Compound	Symmetry	Functional	Distance to the next valence band [eV]
InGeTe3	No. 148	r2SCAN+rVV10	0.00
AsIO5	No. 9	DFT (r2SCAN)	0.45
Li2PHSe4	No. 31	DFT (r2SCAN)	0.25
CsTlSnO3	C2/c	DFT (r2SCAN)	0.00
kesterite copper magnesium tin selenide	-	DFT (r2SCAN)	0.00
Cu3FrS2	No. 164	r2SCAN+rVV10	0.00
Ba3ErSb3	C2/c	r2SCAN+rVV10	0.51
Pb4VO8B	No. 14	DFT (r2SCAN)	0.00
PaRb3O4	No. 65	DFT (r2SCAN)	0.58
Cs2AuBr7	I4/mmm	r2SCAN+rVV10	0.00
Ba2CdBiSb	Cmc21	r2SCAN+rVV10	0.08
bismuth zinc titanate	No. 38	DFT (r2SCAN)	0.08
Er2PbS4	No. 62	DFT (r2SCAN)	0.00
GaRbPo2	No. 140	r2SCAN+rVV10	0.00
C2H8Br2N2Zn	No. 46	r2SCAN+rVV10	0.00
WMoSe4	P-6m2	r2SCAN+rVV10	0.37
NdTaO4	P2/c	DFT (r2SCAN)	0.15
Al2HgBr8	No. 12	r2SCAN+rVV10	0.07
C11H10CdN2O5	No. 2	r2SCAN+rVV10	0.16
Ti3ZrCa4Si4O20	No. 2	DFT (r2SCAN)	0.01
Tl2HCl3	No. 2	r2SCAN+rVV10	0.02
BeLi6O4	No. 186	DFT (r2SCAN)	0.00
Cu2SiSe3	Cc	DFT (r2SCAN)	0.07
CsFeInH6	P312	DFT (r2SCAN)	0.06
double perovskite Sr2AlTaO6	Fm-3m	DFT (r2SCAN)	0.00
Ge2P2S6	No. 14	DFT (r2SCAN)	0.17
InLaSr2Se4	No. 10	r2SCAN+rVV10	1.76
NbSeCl3	P2/c	r2SCAN+rVV10	0.12
CeBr2Cl6	No. 15	r2SCAN+rVV10	0.18
BiSrSe3	No. 19	r2SCAN+rVV10	0.00
NaMgGaS3O12	No. 161	DFT (r2SCAN)	0.00
Pm3NdCs4Se8	No. 166	r2SCAN+rVV10	0.00